According to r2SCAN+rVV10, SrZn2P2(0001) (P-3m1) covered by WS2(0001) (P63/mmc) has an interface separation energy of 0.390 J m⁻², a shortest distance across the interface of 2.97 Å and an interfacial dipole of -0.324 eV.
According to r2SCAN+rVV10, V2B3(010) (Cmcm) covered by LiZn(110) (Fd-3m), fit 3 has an interface separation energy of 2.92 J m⁻², a shortest distance across the interface of 2.29 Å and a contact potential difference of -0.353 eV.
At the r2SCAN+rVV10 level, RbTbSe2(0001) (R-3m) covered by Er2O2Se(0001) (P-3m1) shows an interface separation energy of 0.182 J m⁻², a shortest distance across the interface of 2.97 Å and an interfacial dipole of 0.438 eV.
According to r2SCAN+rVV10, Pmmn Ag3Sn(001) on Pnma SrCaGe(101) (remark: this method failed a lab check: work of separation) has an interface separation energy of 1.44 J m⁻².
At the r2SCAN+rVV10 level, HfN(100) (Fm-3m) covered by Zr2InN(0001) (P63/mmc) shows an interface separation energy of 2.69 J m⁻², a shortest distance across the interface of 2.77 Å and a contact potential difference of 2.41 eV.
According to r2SCAN+rVV10, P21/c SrNb2O6(011) on Cmcm BaZnOS(010) has an interface separation energy of 0.608 J m⁻², a shortest distance across the interface of 2.65 Å and an interfacial dipole of -0.965 eV.
At the r2SCAN+rVV10 level, Pmn21 Cu2MgSiSe4(110) on P-3m1 HfS2(0001) shows an interface separation energy of 0.235 J m⁻², a shortest distance across the interface of 2.63 Å and an interfacial dipole of -0.0950 eV.
According to r2SCAN+rVV10, Pnma NaMgF3(010) on I-4 Cu2ZnSnS4(001), fit 4 has an interface separation energy of 0.612 J m⁻², a shortest distance across the interface of 2.24 Å and an interfacial dipole of -0.273 eV.
According to r2SCAN+rVV10, HfSe2(0001) (P-3m1) covered by AlAs(110) (F-43m) has an interface separation energy of 0.217 J m⁻², a shortest distance across the interface of 3.39 Å and an interfacial dipole of -0.0554 eV.
According to r2SCAN+rVV10, ZrO2(111) (Fm-3m) covered by BaPbO3(110) (Imma), fit 3 has an interface separation energy of 1.33 J m⁻², a shortest distance across the interface of 2.00 Å and an interfacial dipole of -1.39 eV.
According to r2SCAN+rVV10, Im-3m Li(110) on Pm-3m BaMoO3(110) has an interface separation energy of 1.65 J m⁻², a shortest distance across the interface of 1.82 Å and a contact potential difference of -0.185 eV.
At the r2SCAN+rVV10 level, WO3(001) (P4/nmm) covered by GaN(11-20) (P63mc) shows an interface separation energy of 0.652 J m⁻², a shortest distance across the interface of 1.96 Å and an interfacial dipole of -0.269 eV.